Ru3Si in Fm-3m, on the lattice of Fe3Si by LDA (VWN) -> calculated band gap 0.00 eV
GaIn₂NAs₂ in #119 by GGA-PBE (remark: without LO-TO splitting) -> highest-frequency Γ mode without LO–TO splitting 391 cm^-1
ordered Na₀.₅Li₂.₅As in #156 by PET-OMat-S+D3(BJ) (machine-learned potential) -> bulk modulus 37 GPa
BiSbSe3, sheet, +1% uniaxial strain along a shortest lattice vector by PET-OMAD-S (machine-learned potential) -> total energy per atom referenced to zero strain 0.431 meV atom⁻¹, uniaxial membrane stress (negative in compression) 0.470 N/m
La₅Fe₄AuAl₁₅ in #107 by GGA-PBE -> atomic volume 20.1 Å³ per atom
La3AlB in Pm-3m by MS2 -> atomic volume 29.3 Å³ per atom
TiNb₅C₃N₃ in #8 by GGA-PBE -> atomic volume 10.9 Å³ per atom
B1 ZrN, +3% biaxial strain in the (001) plane, other dimensions held by SCAN -> electronic DOS in a window of about ±0.2 eV centered on the Fermi energy 0.341 states/eV per atom, average band velocity magnitude at E_F 9.903 10⁵ m/s, total energy per atom referenced to zero strain 42.68 meV atom⁻¹, direction-averaged in-plane stress σ_ip (positive for tension) 16.87 GPa